DFT results

inverse Heusler GaCoMn2 (space group F-43m), Mn-site Cd (next to 4 Co and 4 Mn), 1 in 16 / DFT (PBEsol) (remark: doubtful) / a: 5.714 Å / average of the 8 shortest interatomic distances from the doping site: 2.546 Å / relative change in mean atomic volume: 2.675 %
ZnCu2RuSc4 (space group R-3m), neutral Cu on the Ru site, 32-atom cell, from the pure elements / r2SCAN meta-GGA / E_f: 0.84 eV